Computed values

| crystal | symmetry | case | theory | remark | result |
|---|---|---|---|---|---|
| TaW3S4Se4 | P3m1, #156 | - | GGA-PBE | doubtful: it includes the strain energy of another functional's geometry | energy of formation -0.7 eV/atom |
| Na3BiCo2O6 | C2/m, #12 | - | r²SCAN | - | largest spin moment on one atom 2.690 μB |
| Cu2InGaO4 | P-3m1, #164 | under an applied pressure of 3 GPa | GGA-PBEsol | - | calculated smallest direct gap 1.061 eV |
| In3ScO6 | R3, #146 | constrained to the In3AlO6 lattice | RPBE | - | calculated band gap 2.6 eV |
| GdRu2B2 | Fddd, #70 | - | PBE+U | - | volume 15 Å³/atom |
| Mg4GeSiO8 | P3m1, #156 | - | GGA-PBE | - | mean electron mass 0.41 m_e |
| CuO | P42/mmc | +1.5% biaxial strain in the (001) plane, other dimensions held | revPBE | - | calculated band gap 0.0 eV |
| Sn4S2SeTe | Pmmm, #47 | - | PET-OMAD-S (machine-learned potential) | - | energy of formation -0.4 eV/atom |